Calculated properties

- PbCdSn<sub>2</sub>Se<sub>4</sub> (#2), v<sub>Se</sub><sup>0</sup> defect (next to 1 Cd, 2 Pb and 3 Sn), 32-atom simulation cell, with respect to the elemental phases: DFT (r2SCAN) formation energy 2.04 eV
- Zr<sub>2</sub>In (#194), v<sub>Zr</sub><sup>0</sup> defect (14-fold site), supercell of 36 atoms, under zirconium-rich conditions: hybrid DFT (HSE06) (remark: doubtful: it includes the strain energy of another functional's geometry) formation energy 1.78 eV
- La<sub>6</sub>IrO<sub>12</sub> (#148), v<sub>La</sub><sup>0</sup> defect, 38-atom simulation cell, with respect to the elemental phases: vdW-DF-C09 (remark: doubtful: it includes the strain energy of another functional's geometry) formation energy 12.33 eV
- ordered In<sub>0.5</sub>Ga<sub>0.5</sub>Se<sub>0.875</sub>Te<sub>0.125</sub> (#1), v<sub>Ga</sub><sup>0</sup> defect (site 2 of 4), 32-atom simulation cell, with respect to the elemental phases: r²SCAN+D3(BJ) formation energy 2.41 eV
- Ta<sub>2</sub>WRu (#225), v<sub>W</sub><sup>0</sup> defect, 32-atom simulation cell, with respect to the elemental phases: PET-MAD-S 1.6 (machine-learned potential) formation energy 1.56 eV
- Hf<sub>3</sub>Zr<sub>3</sub>CoSb<sub>2</sub> (#189), v<sub>Zr</sub><sup>0</sup> defect, 27-atom simulation cell, with respect to the elemental phases: OFR2 (remark: doubtful: it includes the strain energy of another functional's geometry) formation energy 2.96 eV
- ZnNbF6 (P312), neutral F vacancy, 24-atom cell, from the pure elements: PET-MAD-S 1.6 (machine-learned potential) formation energy 4.80 eV
- VMo<sub>5</sub>Ge<sub>2</sub> (#115), Ge<sub>Mo</sub><sup>0</sup> defect (next to 2 V), 32-atom simulation cell, with respect to the elemental phases: optB88-vdW (remark: doubtful: it includes the strain energy of another functional's geometry) formation energy 1.85 eV
- Hf3SnSe8 (P2/m), neutral Sn-on-Se antisite (site 2 of 3), 24-atom cell, from the pure elements: r²SCAN+rVV10 (remark: doubtful: it includes the strain energy of another functional's geometry) formation energy 2.02 eV
- MgZr<sub>2</sub>Ti (#123), H<sub>i</sub><sup>0</sup> defect, 36-atom simulation cell, with respect to the elemental phases: r²SCAN+D3(BJ) (remark: doubtful: it includes the strain energy of another functional's geometry) formation energy -0.87 eV
- Zr<sub>3</sub>Pt<sub>4</sub>Sb<sub>4</sub> (#121), v<sub>Pt</sub><sup>0</sup> defect, 33-atom simulation cell, with respect to the elemental phases: DFT (PBEsol) formation energy 2.29 eV
- K2CuP (Cmcm), neutral Cu vacancy, 32-atom cell, from the pure elements: DFT (PBEsol) (remark: doubtful) formation energy 1.34 eV